PBEsol ΔSCF on r²SCAN+rVV10 geometries run on clean RuAl(110), surface Ru atom (bonded to 6 Al and 4 Ru, and to W and Cl of the adsorbate; 0.2 Å above the adsorbate-free surface's top heavy atom; one of 2 alike) beside reacted WCl5 (split into Cl3W (on Al and Ru) and 2 × Cl (on Al and Ru)), adsorbed at an areal density of 1.00/nm² (remark: its lab check passed, but had no case like this; other products may be lower) finished: ruthenium 3d5/2 core-electron binding energy shift (ΔCEBE) from the same level in the substrate = 0.76 eV